DFT results

[DFT-HSE06] rhombohedral Na1 Sc1 Te2 in No. 160: volume = 32 Å³/atom
[rev-vdW-DF2] 4H-tin disulfide in No. 186: volume = 23 Å³/atom
[HSE12] tetragonal cadmium selenide (CdSe) in No. 136: theoretical band gap = 2.0 eV; vs observed: CdSe (α, P63mc): band gap 1.74 eV (298 K)
[DFT-r2SCAN] tetragonal Ag1 Au4 Ni1 in No. 123: lowest optical phonon at the zone centre (negative if imaginary) = 45.92 cm⁻¹
[DFT-PBEsol] trigonal Cu2 K1 Na1 Se2 in No. 164, (0001) biaxial strain, ε = -3%: lowest optical phonon at the zone centre (negative if imaginary) = 49.77 cm⁻¹
[DFT-HSE06] antiperovskite Y3TlC in Pm-3m: theoretical band gap = 0.0 eV
[DFT-PBEsol] monoclinic Al1 Ga1 In2 Se4 in No. 5: volume = 25 Å³/atom
[PET-OMAD-S (machine-learned potential)] tetragonal Hf4 Sc1 in No. 87: bulk modulus = 100 GPa
[PET-MAD-S 1.6 (machine-learned potential)] Ca3Cd2 in P-3m1: energy of formation = -0.3 eV/atom
[HSE06+D3(BJ)] monoclinic S1 Se3 Zr2 in No. 6: theoretical band gap = 1.1 eV
[DFT-HSE06] tetragonal Al1 Cd1 Mg1 Pt2 in No. 119: lowest optical phonon at the zone centre (negative if imaginary) = 71.32 cm⁻¹
[MS0] trigonal Al1 Ga1 S1 Se1 in No. 156: mean electron mass = 0.55 m_e
[DFT-HSE06] RhZn2Al in I-4m2: volume = 14 Å³/atom
[mBEEF] orthorhombic Al1 In1 Pt2 in No. 63: theoretical band gap = 0.0 eV
[PBEsol+DMFT] trigonal C1 Mg2 N1 Ti4 in No. 164: theoretical band gap = 0.0 eV
[DFT-PBEsol] monoclinic Ba2 O6 Pb1 Sn1 in No. 12, under uniaxial strain of +1% in the [100] direction: lowest optical phonon at the zone centre (negative if imaginary) = 44.82 cm⁻¹